{"formula": "low-density a-InGaZnO4 (ρ = 4.75 g/cm³)", "case": "O atom (bonded to 1 In, 2 Ga and 1 Zn; 2.86 Å from the defect) at interstitial H (charge -1; as H on metal; nearest metals Ga at 1.6 Å, Ga at 3.3 Å, Zn at 3.5 Å, Zn at 3.5 Å and Ga at 3.6 Å)", "xc": "DFT (r2SCAN)", "remark": "not checked against measurements; a learned potential made the glass; usually not the lowest form at this charge; includes a lasting rearrangement of the glass; without the cell's charged background, about 0.2 eV higher per unit of positive charge; with the core hole its sign may differ", "initial-state chemical shift of the O 1s binding energy from its mean in the defect-free film [eV]": 0.08, "defect-induced initial-state shift in the O 1s binding energy of the same atom [eV]": 0.14}
{"formula": "bare Si(100), with buckled dimers (p(2×2)) versus amorphous HfO2 with 6.7 OH per nm²", "case": "initial uptake of methylsilane with no inhibitor, precursor at 10 Pa", "xc": "transition-state theory on optB88-vdW//r2SCAN+rVV10 (no better than guessing on published processes)", "remark": "r2SCAN+rVV10 missed its lab check on sticking probabilities; first steps on ideal surfaces, not a film's selectivity; one patch of a glass that a learned potential made; the limits are for a further step that takes 1 s or no time; this approach missed its lab check on selectivity; uptake on bare Si may be too low", "lower bound on log10 of the uptake rate on bare silicon relative to HfO2 at 600 °C": 1.5, "upper limit at 600 °C of log10(uptake rate on bare Si / uptake rate on HfO2)": 2.6}
{"formula": "a 6-layer stack of InSe in AbbA BccB AbbA BccB AbbA BccB stacking", "case": "sites lettered from the bottom, anions in capitals", "xc": "DFT-LDA", "remark": "not checked against measurements", "valence-band maximum (VBM) vs. vacuum above the slab [eV]": -5.465, "EC − E_vac,top [eV]": -4.932}
{"formula": "dissociation of adsorbed CH3F into CH3* and F* on Si-terminated NiSi2(111)", "xc": "harmonic transition-state theory on optB88-vdW//rev-vdW-DF2", "remark": "the same calculation in rev-vdW-DF2 missed its lab check on barriers; a structure isn't fully relaxed", "log₁₀ of the forward rate constant kf (s⁻¹) at 200 °C": 6.2, "log₁₀ of the forward rate constant kf (s⁻¹) at 300 °C": 7.3, "log₁₀ of the forward rate constant kf (s⁻¹) at 400 °C": 8.0, "300 °C reverse rate constant per site at unit coverages, log10(k/s⁻¹)": -15.1, "log10 of the reactive uptake coefficient per gas-surface collision at T = 300 °C": -4.9}
{"formula": "adsorbate-free α-Al2O3(0001)", "case": "ordered monolayer of the thiol C11H22S (R-SH → RS* + H*, R = undec-10-enyl, H* on a surface anion)", "xc": "optB88-vdW on rev-vdW-DF2 geometries", "remark": "this kind of calculation missed its lab check", "packing density with the lowest energy per molecule among 2.56, 3.41 and 5.11 [molecules/nm²]": 2.56}
{"formula": "monoclinic HfO2(-111) ALD starting surface with 2.3 terminal hydroxyls and 2.3 bridging hydroxyls (OH) per nm²", "case": "reaction OH* + aniline → NHPh* + H2O (surface group's replacement), A = 1.31 nm² per surface cell", "xc": "HSE06-D3(BJ)//r2SCAN+rVV10", "remark": "not checked against measurements; a higher saddle may lie on the way; the barrier may be largely the molecule's release from another site", "barrier height referenced to the adsorbed state [eV]": 1.07, "TS energy vs. separated reactants [eV]": -0.60, "Ea,rev (from adsorbed products) [eV]": 0.47, "energetic span of the reaction path, desorption included (largest rise from any state to a later one) [eV]": 1.69}
{"formula": "SiF3* on Mo(111)", "xc": "optB88-vdW//rev-vdW-DF2", "remark": "the same calculation in rev-vdW-DF2 missed its lab check", "formation energy taking HF(g), SiH4(g) and H2(g) as reference states [eV]": -5.65}
{"formula": "ZnO (P63mc) with Si on 6.25% of the Zn sites (2.6×10²¹ cm⁻³)", "case": "periodic array of neutral dopants, at the undoped r2SCAN lattice, no spin-orbit coupling", "xc": "TASK on r2SCAN geometries", "remark": "not checked against measurements; the Fermi level is uncertain", "Fermi energy EF above the conduction-band minimum (CBM) [eV]": 2.264}